DFT results

When MoCl5(ads) → MoCl4(ads) + Cl(ads) on Mo(321) at an Al precoverage of 5.4 nm⁻² (1.11 nm² surface supercell) is calculated with harmonic transition-state theory on optB88-vdW//rev-vdW-DF2 (remark: the same calculation in rev-vdW-DF2 missed its lab check on clean surfaces' barriers; may be too fast, as any rise to the separated fragments isn't counted), the log10 of the reactive sticking coefficient at 300 °C is 0.0.